DFT results

Re4Fe7RhSi4 in P-43m by LDA -> DOS within ~0.4 eV of E$_{F}$ 0.933 states/eV per atom, spin polarisation near the Fermi level 37.26 %, max. atomic spin moment m$_{s}$ 1.332 μ_B
tetragonal ordered Ta$_{2}$Se$_{0.25}$S$_{0.75}$ in I4mm, No. 107, at 12 gigapascals by BEEF-vdW -> DOS within ~0.4 eV of E$_{F}$ 0.497 states/eV per atom
tetragonal UPdSb$_{2}$ (uranium palladium antimonide) in P4/nmm, No. 129, under biaxial strain of +3% in the (001) plane by HSE12s -> DOS within ~0.4 eV of E$_{F}$ 0.396 states/eV per atom, max. atomic spin moment m$_{s}$ 2.033 μ_B
orthorhombic NbCoGe (niobium cobalt germanide) in Pnma, No. 62 by GGA-PBEsol -> DOS within ~0.4 eV of E$_{F}$ 0.612 states/eV per atom